First-principles data

crystal  case  theory  remark  result
amorphous In-Zn oxide (In:Zn = 5:1)  In atom (with a share of the trapped electrons; neighbours O at 2.16, 2.18, 2.18, 2.27 and 2.30 Å; nearest metal In at 3.08 Å; 2.84 Å from the defect) at interstitial H (charge -1; as a hydroxyl; nearest metals In at 2.7 Å, In at 2.8 Å, In at 2.8 Å, In at 2.8 Å and In at 2.9 Å)  HSE06 on r²SCAN geometries  such values missed their lab check, which had only other elements; a learned potential made the glass; metals trap two of the electrons, and in HSE06 such forms are almost never as stable as charge +1; includes a lasting rearrangement of the glass  nuclear quadrupole interaction constant C_Q(¹¹⁵In) 134 MHz; quadrupole asymmetry parameter η 0.68
bare Cu(111)  reaction OctPO3H2 → C8H18O3P* + H* (by O-H scission; OctPO3H2 = octylphosphonic acid), 1.48 nm² cell  r²SCAN+rVV10  crowded by its periodic images  qB(reacting Cu, TS) from Bader charge analysis 0.16 e; qB(reacting O, TS) from Bader charge analysis -1.43 e; qB(reacting H, TS) from Bader charge analysis 0.12 e
otherwise H-terminated Si(001)-2×1  band of the antisymmetric deformation of SiH3 bonded to Si (2 modes per cell) at the reacting site after the step Si2H6(g) → Si2H5* + H* (at the two atoms of one dimer (bare Si and bare Ge)), 2.4 nm² surface cell  DFT (PBEsol)  the product may have lower forms  intensity-weighted mean harmonic frequency 881 cm-1
isolated slab with 8 metal-atom layers built from bulk P42/nmc ZrO2 in the (112) orientation  indices for (a, b, c) = (3.6, 3.6, 5.2) Å, substitutional NH on O sites, 1 per 37 Å² on each side  one-shot HSE06 on r²SCAN+rVV10 orbitals and geometries  not checked against measurements; it may have no barrier to the lower form; sensitive to the arrangement of H; only metastable; the k-mesh can miss a band edge  average bulk-based EA of the two surfaces 2.06 eV